Si0.5Ge0.5(100)-(2×1), with one H on each dimer atom, reaction Si-H* + ZrCl4 → Si-ZrCl3* + HCl (ligand exchange on a hydrogen-ended surface), 1.22 nm² cell by transition-state theory on HSE06-D3(BJ)//r²SCAN+rVV10 (remark: not checked against measurements; one random arrangement of the alloy; the products lie above the transition state) -> common logarithm of the barrier-crossing frequency per free site, in s⁻¹, from the gas at 1 Torr and 100 °C -9.5, common logarithm of the barrier-crossing frequency per free site, in s⁻¹, from the gas at 1 Torr and 200 °C -7.0, common logarithm of the barrier-crossing frequency per free site, in s⁻¹, from the gas at 1 Torr and 300 °C -5.4, common logarithm of the barrier-crossing frequency per free site, in s⁻¹, from the gas at 1 Torr and 400 °C -4.3, log10 of the rate constant in s⁻¹ from the adsorbed state at 100 °C -7.4, log10 of the rate constant in s⁻¹ from the adsorbed state at 200 °C -3.0
α-cristobalite SiO2(101) surface with 4.9 single silanols/nm², etch step (*NH)(*O)2SiF + HF(g) → (*NH)(*O)SiF2 + *OH (HF breaking the Si-O back bond; NH in place of one of the site's O neighbours), simulation cell of 1.63 nm² by transition-state theory on HSE06-D3(BJ)//r²SCAN+rVV10 with a ωB97M-V cluster correction (remark: r2SCAN+rVV10 missed its lab check on barriers) -> log10 of the elementary-step rate per free surface site in s⁻¹ from the gas at p = 1 Torr and T = 25 °C -13.7, log10 of the elementary-step rate per free surface site in s⁻¹ from the gas at p = 1 Torr and T = 250 °C -6.9, log10 of the elementary-step rate per free surface site in s⁻¹ from the gas at p = 1 Torr and T = 600 °C -3.2, log10 of the rate constant in s⁻¹ for reaction from the adsorbed state at 25 °C -13.6, log10 of the rate constant in s⁻¹ for reaction from the adsorbed state at 250 °C -2.6, log10 of the rate constant in s⁻¹ for reaction from the adsorbed state at 600 °C 3.2
H-terminated Si(111) with one H per top-layer Si atom, etch step (*Si)SiCl3 + Cl2(g) → *SiCl + SiCl4(g) (Cl2 breaking the last Si-Si back bond), surface area of 1.15 nm² per cell by transition-state theory on r²SCAN+rVV10 (remark: this method missed its lab check on barriers; a lower path may exist) -> log10 of the gas-surface reaction rate per open site in s⁻¹ at 1 Torr and 25 °C, gas phase as the initial state -13.0, log10 of the gas-surface reaction rate per open site in s⁻¹ at 1 Torr and 250 °C, gas phase as the initial state -6.4, log10 of the gas-surface reaction rate per open site in s⁻¹ at 1 Torr and 600 °C, gas phase as the initial state -2.8, log10 of the rate constant (s⁻¹) from the adsorbed state at 25 °C -7.1, log10 of the rate constant (s⁻¹) from the adsorbed state at 250 °C 1.1, log10 of the rate constant (s⁻¹) from the adsorbed state at 600 °C 5.5